r²SCAN+rVV10 gives a tin substitutional on selenium (Sn_{Se}) in Ge4Se3S [P-1, No. 2] (atomically ordered alloy, substitution at the 2i Wyckoff site, 3 neighbouring Ge atoms, average site–Ge distance 2.57 Å) a unpaired electrons (charge +4) of 0.0, a unpaired electrons (charge +2) of 0.0 and a unpaired electrons (charge 0) of 0.0. harmonic transition-state theory on RPBE//rev-vdW-DF2 predicts that F–Si bond cleavage in adsorbed SiF on Pt(111), leaving F* and Si* (remark: the saddle has no imaginary mode on a rigid slab) has a log10 of the forward rate constant in s⁻¹ (200 °C) of -13.7, a log10 of the forward rate constant in s⁻¹ (300 °C) of -9.0, a log10 of the forward rate constant in s⁻¹ (400 °C) of -5.7 and a log10 of the backward rate constant in s⁻¹ (300 °C, per site at unit coverages) of 12.8. r²SCAN predicts that an As dangling bond backed by one each of As, Ga and In, with an OH group added, near the interface of Al2O3 on As-terminated In0.5Ga0.5As(001) (bottom As-terminated (001) In0.5Ga0.5As/Al2O3 interface #2, site 1.3 Å into In0.5Ga0.5As) (remark: one site in one model; shallow levels aren't counted; a lower structure may be missing; the passivant doesn't stay bonded at the defect; the defect moves or rebonds away from this site; its depth differs with its charge) has a stable charge across the gap of In0.5Ga0.5As of -2 e. HSE06+rVV10 on r²SCAN+rVV10 geometries predicts that one K atom on free-standing 1H-MoS2 single layer with one column of S (upper and lower) substituted by O (remark: the same calculation in r2SCAN+rVV10 missed its lab check) has a binding energy (at its deepest site, against the free atom, positive if bound) of 2.37 eV, an energy relative to the free atom (at the transition state for passing through) of 6.47 eV, an energy relative to an adatom on the pristine sheet (at its deepest site) of -0.45 eV and an energy relative to an adatom on the pristine sheet (at the transition state for passing through) of 8.38 eV. harmonic transition-state theory on optB88-vdW//rev-vdW-DF2 gives SiH3CH3* → CH3* + SiH3* on Cl-precovered, Si-terminated NiSi2(111) (9.5 Cl/nm²) (supercell area of 1.15 nm²) (remark: the same calculation in rev-vdW-DF2 missed its lab check on clean surfaces' barriers; the barrier may be too high, as the path starts above the reactants' lowest state; the surface itself rearranges; the layer rearranges into a higher form than its reference, and a lower one may exist) a log10 of the reaction probability per collision from the gas (300 °C, if the layer doesn't block it) of -27.9. harmonic transition-state theory on rev-vdW-DF2 gives CCCHCHO* → CCCHCO* + H* on Rh(100) (remark: this method missed its lab check on barriers) a log10 of the forward rate constant in s⁻¹ (200 °C) of 7.8, a log10 of the forward rate constant in s⁻¹ (300 °C) of 8.8, a log10 of the forward rate constant in s⁻¹ (400 °C) of 9.5 and a log10 of the backward rate constant in s⁻¹ (300 °C, per site at unit coverages) of 6.6. r²SCAN gives the recoil ejection of AlF from the surface of fluorinated α-Al2O3(1-102), with 8.2 terminal F and 8.2 bridging F per nm² (kick along the outward normal to the group AlF as a whole, which has 3 Al-O and 2 Al-F bonds to the surface and whose Al lies 1.57 Å below the highest atom, 1.22 nm² cell at 0 K) a mean length of its Al-O bonds to the surface (before the kick) of 1.98 Å, a mean length of its Al-F bonds to the surface (before the kick) of 1.95 Å, a Al-F bond length within the group (before the kick) of 1.63 Å, a total Bader charge of the group (before the kick) of 1.71 e, a Bader charge of the kicked Al (before the kick) of 2.52 e and a mean Bader charge of the F bonded to it (before the kick) of -0.90 e. DD-r²SCAN gives the aluminum–vacancy pair (V_{Ge}–Al_{Ge}) in alpha-germanium (energetically preferred configuration in each charge state) a lowest principal value of the elastic dipole (positive if it expands the crystal) (charge -3, Fermi level at the valence band top) of -26.4 eV, a middle principal value of the elastic dipole (positive if it expands the crystal) (charge -3, Fermi level at the valence band top) of -3.9 eV and a highest principal value of the elastic dipole (positive if it expands the crystal) (charge -3, Fermi level at the valence band top) of -3.9 eV. HISS gives Ga on Hf's site near the interface of amorphous HfO2 on amorphous In3GaZn2O8 (1.2 Å into the amorphous HfO2 from interface 2, at a site bonded to 6 O) (remark: one site in one model; involves a charge at which the stack's own anions bond to each other; the same calculation in HSE06 missed its lab check) an effective correlation energy U (charge 0) of -1.01 eV. HSE gives a titanium substitutional on aluminum (Ti_{Al}) in zinc-blende aluminium arsenide (spin magnetic moments of 0 and 1 μB in charge states +1 and 0, respectively) (remark: such values missed their lab check) an emission width at 0 K (electron capture at charge +1) of 0.17 eV and an emission width at 0 K (hole capture at charge 0) of 0.17 eV. binary-encounter-Bethe (BEB) theory on G0W0 levels//ωB97X-D3(BJ) gives gaseous Me-amd (name: the neutral radical of the N,N'-dimethylacetamidinato ligand) (remark: not checked against measurements) an electron energy at the peak of the ionization cross section of 76 eV. r²SCAN ΔSCF on r²SCAN+rVV10 geometries predicts that a surface Zr atom (bonded to 6 O, and to O of the adsorbate; 1.1 Å below the adsorbate-free surface's top heavy atom) beside the adsorbed product of the step O-Hf(NMe2)3* + H2O → O-Hf(NMe2)2(OH)* + HNMe2 (earlier: Hf(NMe2)4 binds at O-H and loses NMe2 as HNMe2) on hydroxylated monoclinic ZrO2(001), with 7.5 bridging OH per nm² (coverage 0.93 per nm²) (remark: its lab check passed, but had no case like this; its calibration, in a metal, may not carry over; the product may have lower forms; less sure for a transition metal in a compound) has a core-level Zr 3d5/2 binding energy (from the vacuum level of the adsorbate-free surface, calibrated to one measured line) of 186.55 eV. HISS gives a carbon substitutional on oxygen (C_{O}) in wurtzite zinc monoxide (overall spin moment 0 μB when the defect charge is +6, 1 μB when it is +5, metastable arrangement when it is +6) (remark: one charge is never the lowest (negative U); an unsure charge correction; one vibration describes it poorly; from an extrapolated curve; such values missed their lab check) a Huang Rhys factor (charge +5, from the geometry of charge +6) of 70. r²SCAN with HSE06 band edges predicts that an interstitial cobalt atom (Co_{i}) in Al7BN8 [Cm, No. 8] (ordered alloy, at the chemical-potential limit that minimizes the defect formation energy, μ_Co = 0 eV referenced to the element) (remark: a lower state may be missing; not checked against measurements) has a formation energy with Fermi level at valence band top (charge +2) of -0.31 eV, a formation energy with Fermi level at valence band top (charge +1) of 0.34 eV, a formation energy with Fermi level at valence band top (charge 0) of 2.94 eV, a formation energy with Fermi level at valence band top (charge -1) of 7.13 eV and a formation energy with Fermi level in mid gap of 2.89 eV. harmonic transition-state theory on r²SCAN+rVV10//rev-vdW-DF2 gives the reaction Ta(NH2)(Cp)* → Ta(NH2)* + (Cp)* on N-terminated ε-TaN(10-11) (remark: the same calculation in rev-vdW-DF2 missed its lab check on barriers; the saddle has no imaginary mode on a rigid slab; the surface itself rearranges) a log10 of the forward rate constant in s⁻¹ (200 °C) of -13.9, a log10 of the forward rate constant in s⁻¹ (300 °C) of -9.1, a log10 of the forward rate constant in s⁻¹ (400 °C) of -5.8 and a log10 of the backward rate constant in s⁻¹ (300 °C, per site at unit coverages) of -2.8. PBEsol ΔSCF on r²SCAN+rVV10 geometries gives a C atom (bonded to H and 2 C, and to Zn of the surface) of intact adsorbed Pt(MeCp)Me3 on amorphous InGaZnO4 with 6.9 OH per nm² (coverage 0.86 per nm²) (remark: its lab check passed, but had no case like this; one small patch, and a learned potential made the glass; the surface is metastable, as it has a lower form; partly dissociated, with a bond stretched by over 18%; a bond of the surface opens) a core-level C 1s binding energy (from the vacuum level of the adsorbate-free surface, calibrated to one measured line) of 288.92 eV. r²SCAN + a Boltzmann size-effect model predicts that Pd3Be [Cmcm, No. 63] ((001) surface orientation, [100] transport direction, no grain boundaries, purely diffuse surface scattering) (remark: not checked against measurements; its bulk resistivity comes from a calculation that missed its lab check) has a square-wire resistivity at 295 K (5 nm wide) of 10.6 μΩ cm, a square-wire resistivity at 295 K (10 nm wide) of 7.49 μΩ cm and a square-wire resistivity at 295 K (20 nm wide) of 5.78 μΩ cm. HSE gives a platinum substitutional on molybdenum (Pt_{Mo}) in 2H-molybdenum(IV) selenide (atoms exchanged with reservoirs of the pure elements) (remark: a hybrid suits this metal reservoir poorly; not checked against measurements) a formation energy with Fermi level in mid gap of 3.80 eV, a most stable charge with Fermi level in mid gap of -1 e, a formation energy with Fermi level at valence band top (charge +1) of 3.68 eV, a formation energy with Fermi level at valence band top (charge 0) of 3.82 eV, a formation energy with Fermi level at valence band top (charge -1) of 4.50 eV and a formation energy with Fermi level at valence band top (charge -2) of 5.76 eV. PBEsol on r²SCAN geometries predicts that Sc solute in titanium trialuminide [I4/mmm, No. 139] (rich limits from the elemental reference phases or the onset of spontaneous vacancy formation, neglecting secondary compound phases) (remark: the same calculation in r2SCAN missed its lab check; this route is in doubt) has an equilibrium activation energy of diffusion by Al vacancies, from its most stable site (Ti-rich) of 2.95 eV and an equilibrium activation energy of diffusion by Al vacancies, from its most stable site (Al-rich) of 5.33 eV. ωB97M-V//ωB97X-D3(BJ) predicts that the gas-phase dissociation AsMe2(SMe)⁺ → AsMe2 + SMe⁺ (rearranged) (remark: not checked against measurements) has a dissociation energy at 0 K of 2.51 eV. rev-vdW-DF2 gives the reaction WF6* → WF5* + F* on Si-terminated tetragonal WSi2(112) precovered with 4.8 CH3 per nm² (1.24 nm² cell) (remark: this method missed its lab check on clean surfaces' barriers; the layer rearranges into a higher form than its reference, and a lower one may exist; DFT didn't follow the whole path) an activation barrier from the adsorbed reactant of 1.75 eV and an energy of the transition state relative to the gas-phase reactant of 1.27 eV. PBEsol ΔSCF on r²SCAN+rVV10 geometries gives a C atom (bonded to 2 O and C) of intact adsorbed acetic acid on bare zinc-blende ZnS(110) (adsorbed at a surface density of 0.82 × 10¹⁴ per cm²) (remark: its lab check passed, but had no case like this; less sure, as electrons probably drifted into a level that the hole pulls down) a core-level C 1s binding energy (from the vacuum level of the adsorbate-free surface, calibrated to one measured line) of 294.29 eV. optB88-vdW//rev-vdW-DF2 gives SiH3CH3 adsorbed on Si-terminated tetragonal MoSi2(112) precovered with 6.5 CH3 per nm² (supercell area of 1.24 nm²) (remark: the same calculation in rev-vdW-DF2 missed its lab check on clean surfaces; the surface itself rearranges; the layer rearranges into a lower form than its reference; may include a further rebuilding of the surface) an adsorption energy (negative if bound) of -0.33 eV and a change in adsorption energy from the clean surface (positive if weaker) of 0.05 eV. HSE gives an N vacancy with added OH near the interface of Si3N4 on Si(001) (0.1 Å into the Si from interface 1) (remark: one site in one model; one charge is only metastable; the passivant doesn't stay bonded at the defect; this method missed its lab check) a transition level above valence band of Si (+2/0) of -0.16 eV, a transition level above valence band of Si (+1/0) of -0.62 eV, a transition level above valence band of Si (0/-1) of 2.56 eV, a transition level above valence band of Si (0/-2) of 2.03 eV and a transition level above valence band of Si (-1/-2) of 1.49 eV.